First-principles data

| Formula | Space group | System | Functional | Result |
|---|---|---|---|---|
| strontium hafnium oxide Sr2HfO4 | Pbam | (001) in-plane biaxial strain of +3%, no out-of-plane cell relaxation | PET-OMat-S (machine-learned potential) | ΔE vs. the undeformed cell 20.72 meV per atom; average in-plane stress (σ_xx + σ_yy)/2 (tensile > 0) 6.754 GPa |
| Cu2CdSiS4 | Pmn21 | +1.5% uniaxial strain along [010] | r2SCAN | ΔE vs. the undeformed cell 1.065 meV per atom; uniaxial stress (tension positive) 1.195 GPa |
| As2OSeS | P1 | -2.4% biaxial strain parallel to (010) | rVV10 | ΔE vs. the undeformed cell 2.560 meV per atom; average in-plane stress (σ_xx + σ_yy)/2 (tensile > 0) -0.820 GPa |
| gamma′-Ni3Al | Pm-3m | +1% axial strain in the [001] direction | EAM (force field) | ΔE vs. the undeformed cell 0.389 meV per atom; uniaxial stress (tension positive) 1.187 GPa |
| hafnium tin oxide HfSnO4 | Cmmm | (001) in-plane biaxial strain of +1%, no out-of-plane cell relaxation | PBEsol | ΔE vs. the undeformed cell 3.035 meV per atom; average in-plane stress (σ_xx + σ_yy)/2 (tensile > 0) 4.141 GPa |
| SnPb4SeTe4 | C2/m | -1% uniaxial strain along [001] | r2SCAN | ΔE vs. the undeformed cell 0.452 meV per atom; uniaxial stress (tension positive) -0.428 GPa |
| cesium silver chloride Cs5AgCl4 | I4/mmm | +1.6% uniaxial deformation along [001], cell otherwise fixed | r2SCAN | ΔE vs. the undeformed cell 0.945 meV per atom; uniaxial stress (tension positive) 0.406 GPa |
| indium gallium aluminum arsenide InGaAlAs3 | P3m1 | +3% axial strain in the [0001] direction | r²SCAN+D3(BJ) | ΔE vs. the undeformed cell 8.446 meV per atom; uniaxial stress (tension positive) 3.773 GPa |